Calculated properties

Q: What does DFT-PBE give for Li₆CoCl₈ Suzuki phase?
A: The magnetization M is 0.2 μB per atom.

Task: estimate the BLYP result for SrBi₂TiO₆ (strontium bismuth titanium oxide) (R32).
Answer: theoretical smallest direct gap 1.192 eV

Q: What does PET-OMat-S (machine-learned potential) give for RbYCr2O6 (P4/mmm)?
A: The lowest q = 0 optical phonon frequency ν_opt (minus sign if imaginary) is -105.1 cm-1.

Task: estimate the DFT (r2SCAN) result for CdZn9 (Amm2) (+1.5% biaxial strain in the (001) plane).
Answer: mean atomic volume 15 A^3/atom

Task: estimate the DFT-PBE result for the Cu-Al compound CuAl₄ (C2/m) (pressurized to 10 GPa).
Answer: theoretical electronic band gap 0.0 eV

Q: What does PET-OMAD-S (machine-learned potential) give for HfTiC₂ (hafnium titanium carbide) (Cm)?
A: The Hill-averaged shear modulus G_H is 159.8 GPa, the isotropic Young's modulus in the Voigt–Reuss–Hill (VRH) scheme is 393.9 GPa, the VRH Poisson's ratio is 0.233, the polycrystalline longitudinal sound velocity is 7.010 km s⁻¹, the speed of sound (shear waves, polycrystal) is 4.137 km s⁻¹ and the θ_D from the mean sound velocity is 611.1 K.

Task: estimate the PET-OMAD-S (machine-learned potential) result for RuNiGe₄ (ruthenium nickel germanide) (R3̄m) (+2% (101̄0) biaxial strain, out-of-plane dimension fixed).
Answer: energy difference ΔE with respect to the unstrained lattice 9.845 meV/atom and mean in-plane stress σ_∥ (positive = tensile) 4.812 GPa

Q: What does DFT-PBE give for the Mn-Pt-Ni compound Mn₂PtNi (Cmmm) (remark: doubtful: it includes the strain energy of another functional's geometry)?
A: The heat of formation is -0.2 eV atom⁻¹.

Task: estimate the HSEsol result for ScInN₂ (scandium indium nitride) (P4/mmm) (+0.5% uniaxial deformation along [001]).
Answer: theoretical smallest direct gap 2.176 eV

Task: estimate the hybrid DFT (HSE06) result for SrCaSn₂O₆ (strontium calcium tin oxide) (P4/mmm).
Answer: theoretical smallest direct gap 4.272 eV

Q: What does DFT-PBE give for Sr₂FePtO₆ (strontium iron platinum oxide) (P4/mmm)?
A: The magnetization M is 0.4 μB per atom.

Q: What does DFT-PBE give for WCrS₆ (tungsten chromium sulfide) (P4/mmm)?
A: The theoretical electronic band gap is 0.0 eV.

Task: estimate the DFT-PBE result for a two-dimensional structure of niobium diselenide (NbSe₂).
Answer: D(E) averaged from about 0.2 eV below to about 0.2 eV above E_F 0.872 states/eV per atom

Task: estimate the PET-OMAD-S (machine-learned potential) result for AlB2-type YB2 (P6/mmm).
Answer: heat of formation -0.6 eV atom⁻¹

Q: What does GW (G0W0@PBE) give for silver nitrite (AgNO₂) (Imm2) (+2.4% [100] uniaxial strain, lateral dimensions fixed)?
A: The theoretical electronic band gap is 3.2 eV.

Task: estimate the AM05 result for cubic cesium lithium molybdate.
Answer: heat of formation -2.3 eV atom⁻¹

Q: What does PBEsol+U give for Zn₂SeTe (P3m1)?
A: The elastic stiffness constant C13 is 31.79 GPa, the elastic stiffness constant C33 is 111.5 GPa, the elastic stiffness constant C44 is 21.13 GPa, the VRH Poisson's ratio is 0.301, the polycrystalline longitudinal sound velocity is 3.970 km s⁻¹ and the speed of sound (shear waves, polycrystal) is 2.117 km s⁻¹.

Q: What does DFT (LDA) give for InAg₃Se₂ (indium silver selenide) (Pmmm)?
A: The density ρ is 6.869 g/cc, the average nearest-neighbor distance is 2.617 angstrom, the unit cell dimension a is 3.688 angstrom, the b-axis length is 5.261 angstrom, the c lattice constant is 7.431 angstrom and the average Ag-site bond length (first coordination sphere) is 2.620 angstrom.

Task: estimate the MEAM (force field) result for CoFe (Cmm2) (+4.5% biaxial strain in the (010) plane).
Answer: energy difference ΔE with respect to the unstrained lattice 49.44 meV/atom and mean in-plane stress σ_∥ (positive = tensile) 13.87 GPa

Q: What does DFT-PBEsol give for B₄P₂AsSb (Pmm2)?
A: The polycrystalline longitudinal sound velocity is 8.181 km s⁻¹, the speed of sound (shear waves, polycrystal) is 5.213 km s⁻¹ and the θ_D from the mean sound velocity is 716.7 K.

Task: estimate the CHGNet 0.3.0 (machine-learned potential) result for MgZnO₂ (magnesium zinc oxide) (P3m1).
Answer: mean atomic volume 12 A^3/atom

Q: What does BLYP give for Li3SrGaTe4 (P-43m)?
A: The heat of formation is -0.9 eV atom⁻¹.

Q: What does DFT-PBEsol give for GePbCSn (Pmm2) (remark: doubtful: it includes the strain energy of another functional's geometry)?
A: The heat of formation is 0.8 eV atom⁻¹.

Task: estimate the DFT (r2SCAN) result for NaBaZrBiO6 (P42/mmc).
Answer: density ρ 6.375 g/cc, average nearest-neighbor distance 2.251 angstrom, unit cell dimension a 5.892 angstrom and c lattice constant 8.353 angstrom